DFT results

crystal, symmetry, case, functional, remark, result, lab value
ScZn2SbS5O, P1, -, LDA, doubtful: it includes the strain energy of another functional's geometry, energy of mixing from ScZn2SbO6 and ScZn2SbS6 in the R3 structure 31.84 meV/atom, -
CaMgAu2, P4/mmm, -, r2SCAN+SOC, -, density of states within about 0.2 eV of the Fermi level 0.358 states/eV per atom; mean Fermi velocity 8.529 10⁵ m/s, -
Li2YGaTe4, I-4, -, SCAN+rVV10, doubtful, hole mass (harmonic mean over directions) 3.235 m_e, -
Na2K2SSe, P4mm, -, evGW0@r2SCAN, -, computed band gap 3.38 eV, -
cinnabar (mercury sulfide), P3221, +1.6% biaxial strain in the (11-20) plane, r2SCAN+D4+SOC, -, computed band gap 1.89 eV, unstrained HgS (P3121): band gap 2.0 eV (red form)
Zr2VN3, Amm2, -, r²SCAN, -, formation energy -1.35 eV/atom, -
Mg4ZnCdS6, C2/m, at 10 GPa, r²SCAN, -, lattice constant a 18.55 Å; lattice constant b 3.578 Å; lattice constant c 6.209 Å; density 3.994 g/cm³; mean distance to the nearest neighbour 2.513 Å; shortest distance from Zn to its first shell of neighbours 2.500 Å, -
ordered MgSe0.5Te0.5, P4/mmm, -, rMS-RPBEl, doubtful, hole mass (harmonic mean over directions) 0.365 m_e, -
ZnCd3Te4, R3m, -, r²SCAN, -, hole mass (harmonic mean over directions) 0.221 m_e, -
Zr2TiCo6Ge3, Immm, -, GGA-PBEsol, -, density of states within about 0.4 eV of the Fermi level 0.528 states/eV per atom; spin polarisation near the Fermi level -7.73 %; shear modulus (Hill average) 74.20 GPa; Young's modulus (Hill average) 197.4 GPa; highest zone-centre vibration of the computed cell 273.2 cm⁻¹; largest spin moment on one atom 1.030 μB, -
ordered Sr0.25Ca0.75O, Pm-3m, "+3% biaxial strain in the (001) plane, other dimensions held", PBEsol+D3(BJ), -, static dielectric constant 28.0, -
Ba2HgO2Br2, C2/m, -, GGA-PBEsol, doubtful, hole mass (harmonic mean over directions) 2.728 m_e, -